Simulation summary

Formula	Space group	System	Method	Remark	Result
CoNi2S4	I41/amd, no. 141	Ag(Co) center, site fraction 1/4	LAK	-	density of electronic states g(E) within roughly 0.4 eV on either side of the Fermi level 0.510 states/eV per atom
TaSnSe4	P-3m1, no. 164	As(Se) center (next to 3 Ta), 25% As doping	PBE+D3(BJ)	-	density of electronic states g(E) within roughly 0.4 eV on either side of the Fermi level 0.287 states/eV per atom
Y3InP4	Pm-3m, no. 221	-	PBEsol	-	density of electronic states g(E) within roughly 0.4 eV on either side of the Fermi level 0.234 states/eV per atom
Nb3Sb	P42/mmc, no. 131	at a (001) biaxial strain of -1.6%	LAK	doubtful	density of electronic states g(E) within roughly 0.4 eV on either side of the Fermi level 0.475 states/eV per atom
TaNbC2	Pmm2, no. 25	P(C) center (next to 2 Nb and 4 Ta), site fraction 1/16	PBEsol	-	density of electronic states g(E) within roughly 0.4 eV on either side of the Fermi level 0.692 states/eV per atom
Li2CdSnGe2	R3m, no. 160	neutral V(Cd) center, supercell of 24 atoms	PBEsol	-	density of electronic states g(E) within roughly 0.4 eV on either side of the Fermi level 0.235 states/eV per atom
GeSe2	P-3m1, no. 164	neutral V(Se) center, supercell of 27 atoms	r2SCAN+rVV10	-	density of electronic states g(E) within roughly 0.4 eV on either side of the Fermi level 0.240 states/eV per atom
CoCuSn2	P-3m1	-	r2SCAN	-	density of electronic states g(E) within roughly 0.4 eV on either side of the Fermi level 0.587 states/eV per atom
WVS2Se2	P-6m2	-	LDA	doubtful: the average over energy may be far from the value at the Fermi level itself, and can even change the other way	density of electronic states g(E) within roughly 0.4 eV on either side of the Fermi level 0.465 states/eV per atom
Hf2Zr2CN3	R-3m	neutral N vacancy (next to 6 Zr), 32-atom cell	r2SCAN	-	density of electronic states g(E) within roughly 0.4 eV on either side of the Fermi level 0.268 states/eV per atom
AgAlTe2	Pm	Cd substituting for Ag (site 3 of 4), 25% Cd	r2SCAN+D3(BJ)	-	density of electronic states g(E) within roughly 0.4 eV on either side of the Fermi level 0.431 states/eV per atom
Pt2S2SeTe	Pm, no. 6	neutral Te(i) center, supercell of 24 atoms	PBE+D3(BJ)	doubtful: the k-mesh, or the interpolation on it, may be too coarse	density of electronic states g(E) within roughly 0.4 eV on either side of the Fermi level 0.319 states/eV per atom
TaMoN2	P-3m1, no. 164	-	r2SCAN	-	density of electronic states g(E) within roughly 0.4 eV on either side of the Fermi level 0.412 states/eV per atom
Zr4CN3	Pmmm, no. 47	neutral N(i) center, supercell of 32 atoms	PBE	-	density of electronic states g(E) within roughly 0.4 eV on either side of the Fermi level 0.282 states/eV per atom
Cd5In3	P3m1, no. 156	-	PBE+D3(BJ)	-	density of electronic states g(E) within roughly 0.4 eV on either side of the Fermi level 0.387 states/eV per atom
C15 ZrMo2	-	Sc(Zr) center, site fraction 1/8	r2SCAN	-	density of electronic states g(E) within roughly 0.4 eV on either side of the Fermi level 0.619 states/eV per atom
Ta2Mo2S5Te3	Cm, no. 8	-	PBE+D3(BJ)	doubtful	density of electronic states g(E) within roughly 0.4 eV on either side of the Fermi level 0.454 states/eV per atom
Nb6BiSb	Pm-3, no. 200	-	PBEsol	-	density of electronic states g(E) within roughly 0.4 eV on either side of the Fermi level 0.600 states/eV per atom
HfTiTe4	P-3m1, no. 164	neutral V(Hf) center, supercell of 24 atoms	r2SCAN+rVV10	-	density of electronic states g(E) within roughly 0.4 eV on either side of the Fermi level 0.515 states/eV per atom
Pt4Te7S	P3m1, no. 156	-	r2SCAN+D3(BJ)-ATM+SOC	-	density of electronic states g(E) within roughly 0.4 eV on either side of the Fermi level 0.370 states/eV per atom
Ba2FeTaO6	P4/mmm	H substituting for O (next to 2 Fe), 16.7% H	PBE	-	density of electronic states g(E) within roughly 0.4 eV on either side of the Fermi level 0.327 states/eV per atom; spin polarization near EF -48.06 %
Nb2CN	P-3m1	-	revPBE	-	density of electronic states g(E) within roughly 0.4 eV on either side of the Fermi level 0.403 states/eV per atom
InGaAsSb	R3m, no. 160	Si(Ga) center, site fraction 1/7	PBEsol	-	density of electronic states g(E) within roughly 0.4 eV on either side of the Fermi level 0.165 states/eV per atom
Ti4IrNi3Si4	Pm, no. 6	-	PBEsol	-	density of electronic states g(E) within roughly 0.4 eV on either side of the Fermi level 0.614 states/eV per atom
NbWTi2O8	Cmmm, no. 65	neutral V(O) center (next to 2 Ti and 1 W), supercell of 24 atoms	SCAN	-	density of electronic states g(E) within roughly 0.4 eV on either side of the Fermi level 0.443 states/eV per atom
Sn2Si4C5Ge	Cm	neutral C interstitial, 36-atom cell	PBEsol	-	density of electronic states g(E) within roughly 0.4 eV on either side of the Fermi level 0.110 states/eV per atom
NbWSe3S	Cm, no. 8	-	LDA	doubtful	density of electronic states g(E) within roughly 0.4 eV on either side of the Fermi level 0.481 states/eV per atom
FePtNi6	P4/mmm, no. 123	-	PBEsol	-	density of electronic states g(E) within roughly 0.4 eV on either side of the Fermi level 1.227 states/eV per atom; spin polarization near EF -46.31 %; maximum site-projected spin moment 2.799 Bohr magnetons
CoNi2Cu3	P3m1	-	LDA	-	density of electronic states g(E) within roughly 0.4 eV on either side of the Fermi level 0.920 states/eV per atom; spin polarization near EF -37.11 %; maximum site-projected spin moment 1.538 Bohr magnetons
TaMoS2Se2	P-6m2	Sb substituting for S, under -3% of biaxial strain in the (0001) plane (on the ordered crystal's own axes), 1 in 8	PBE	doubtful	density of electronic states g(E) within roughly 0.4 eV on either side of the Fermi level 0.540 states/eV per atom
Ni3Sn2Sb2	C2/m, no. 12	Si(Sb) center, with 25% silicon and -1% equibiaxial strain parallel to (001) in the ordered crystal's frame	LAK	-	density of electronic states g(E) within roughly 0.4 eV on either side of the Fermi level 0.357 states/eV per atom
MoSi3C4	P3m1, no. 156	-	r2SCAN	-	density of electronic states g(E) within roughly 0.4 eV on either side of the Fermi level 0.216 states/eV per atom